Q: What does r2SCAN meta-GGA give for LuTi$_{2}$Mn$_{3}$ in P4/mmm (remark: doubtful)?
A: The formation energy is -0.10 eV per atom.